DFT results

Calculations on the titanium aluminum carbide Ti5Al2C3 (space group R-3m) with LDA yield an electronic density of states near the Fermi level (within about 0.4 eV) of 0.364 states/eV per atom.
Calculations on the (010) surface of Y7Pd2S2 (space group Imm2) (22.3 Å film) with r²SCAN+SOC yield an electronic density of states near the Fermi level (within about 0.2 eV) of 0.959 states/eV per atom.
With HSE06+D3(BJ), we obtain for As replacing S (As_S) (next to 3 Mo) in MoSSe3Ta (space group P3m1) (sublattice concentration 1/6) an electronic density of states near the Fermi level (within about 0.4 eV) of 0.359 states/eV per atom.
With PBEsol, we obtain for the (001) surface of Nb3MoRu (space group Cmcm) (9.0 Å film) a γ_surf of 2.75 J m-2.
Calculations on a neutral Ir monovacancy (V_Ir) (site 2 of 3) in potassium iridium oxide K3Ir2O6 (space group R-3) (supercell size: 44 atoms) with PBEsol (remark: doubtful: differences from other cells or methods may come from unequal k-meshes, smearings or other settings) yield a maximum atom-resolved spin moment of 0.848 μ_B.
Calculations on neutral antisite Ti on the In sublattice (Ti_In) in Ti-Ru-Rh-In compound TiRuRhIn (space group F-43m) (supercell size: 32 atoms) with r²SCAN+rVV10 yield an electronic density of states near the Fermi level (within about 0.4 eV) of 0.403 states/eV per atom.
Calculations on Ni replacing Pd (Ni_Pd) (4-fold site) in strontium platinum palladium silicide Sr2PtPd3Si4 (space group C222) (sublattice concentration 1/9) with GAM yield an electronic density of states near the Fermi level (within about 0.4 eV) of 0.476 states/eV per atom.
With r2SCAN, we obtain for the indium oxide InO (space group I4/mmm) a length of lattice vector a of 3.923 Å, a c of 9.514 Å, a calculated density of 5.934 g/cm3, an average distance from each atom to its closest neighbor of 2.199 Å and an average distance d_avg from In to the 4 nearest atoms of 2.199 Å.
Calculations on a neutral Sr monovacancy (V_Sr) in Ba-Sr-Ir compound Ba8Sr6Ir (space group R-3) (relative to the pure elements, supercell of 30 atoms) with PBEsol yield an E_f of 0.97 eV.
With N12, we obtain for Ca2NF (space group Fd-3m) (remark: doubtful) a harmonic average of the effective mass of holes over crystal directions of 2.972 m0.
With HSE06, we obtain for Cd replacing Ga (Cd_Ga) in Sc-Cu-Ga compound Sc2Cu3Ga (space group R-3m) (sublattice concentration 1/4) an electronic density of states near the Fermi level (within about 0.4 eV) of 0.504 states/eV per atom.
With r²SCAN+D3(BJ), we obtain for La replacing Y (La_Y) in B2Ba2ClO6Y (space group P2_1/m) (sublattice concentration 1/4) (remark: doubtful: it includes the strain energy of another functional's geometry) a substitutional energy of 0.72 eV.